Calculated properties

With r2SCAN+rVV10, we obtain for Y6PtAs2Te3 (C2/m) an unscreened plasma frequency of 2.41 eV, a √⟨v_F²⟩ of 3.72 ×10⁵ m/s, a ρλ of 33.8 ×10⁻¹⁶ Ω m², a min. plasma freq. of 1.87 eV, a Drude plasma energy (maximum over directions) of 2.65 eV and a best-axis ρλ of 29.3 ×10⁻¹⁶ Ω m².
Calculations on Rh2InGa (P4/mmm) with DFT-r2SCAN yield an unscreened plasma frequency of 5.46 eV, a √⟨v_F²⟩ of 7.52 ×10⁵ m/s, a ρλ of 13.4 ×10⁻¹⁶ Ω m², a min. plasma freq. of 5.14 eV, a Drude plasma energy (maximum over directions) of 6.05 eV and a best-axis ρλ of 10.0 ×10⁻¹⁶ Ω m².
With DFT-r2SCAN, we obtain for Sc6IrTe2 (P-62m) an unscreened plasma frequency of 1.86 eV, a √⟨v_F²⟩ of 1.81 ×10⁵ m/s, a ρλ of 28.7 ×10⁻¹⁶ Ω m², a min. plasma freq. of 1.36 eV, a Drude plasma energy (maximum over directions) of 2.58 eV and a best-axis ρλ of 15.5 ×10⁻¹⁶ Ω m².
With DFT-r2SCAN, we obtain for Ni2Pt9Zn (P4/mmm) an unscreened plasma frequency of 4.28 eV, a √⟨v_F²⟩ of 3.12 ×10⁵ m/s, a ρλ of 9.30 ×10⁻¹⁶ Ω m², a min. plasma freq. of 3.62 eV, a Drude plasma energy (maximum over directions) of 4.58 eV and a best-axis ρλ of 8.13 ×10⁻¹⁶ Ω m².